Simulation summary

[DFT-r2SCAN] TiGa3 contact to O-terminated diamond(100): interfacial energy per unit area (γ_int) = -4.94 J/m2
[DFT-r2SCAN] ScNi5 contact to ZnO(0001): interfacial energy per unit area (γ_int) = -0.77 J/m2
[DFT-r2SCAN] Ti5Si3 contact to Si(100), with segregated Te: interfacial energy per unit area (γ_int) = 1.03 J/m2
[DFT-r2SCAN] Sn contact to BP(110): interfacial energy per unit area (γ_int) = 1.42 J/m2
[DFT-r2SCAN] YCu5 contact to InAlP2(001): interfacial energy per unit area (γ_int) = -0.07 J/m2
[DFT-r2SCAN] La on O-terminated diamond(001): interfacial energy per unit area (γ_int) = -6.48 J/m2
[DFT-r2SCAN] Pd2Ge contact to Ga2AsP(110): interfacial energy per unit area (γ_int) = 1.11 J/m2
[DFT-r2SCAN] Ru contact to BAs(001): interfacial energy per unit area (γ_int) = 1.31 J/m2
[DFT-r2SCAN] Li contact to AlGaSb2(001): interfacial energy per unit area (γ_int) = -2.20 J/m2
[DFT-r2SCAN] CaSi contact to ZnTe(001): interfacial energy per unit area (γ_int) = -0.65 J/m2
[DFT-r2SCAN] ZrGe2 contact to InP(100): interfacial energy per unit area (γ_int) = -0.20 J/m2
[DFT-r2SCAN] La contact to AlN(10-10): interfacial energy per unit area (γ_int) = 0.98 J/m2
[DFT-r2SCAN] TaNi2 contact to GaN(10-10): interfacial energy per unit area (γ_int) = 1.11 J/m2
[DFT-r2SCAN] Ru on F-terminated diamond(110): interfacial energy per unit area (γ_int) = -1.56 J/m2
[DFT-r2SCAN] Lu5Si3 contact to Si(100), with segregated N: interfacial energy per unit area (γ_int) = 0.47 J/m2
[DFT-r2SCAN] Pt2Sn3 contact to Si(111): interfacial energy per unit area (γ_int) = 0.54 J/m2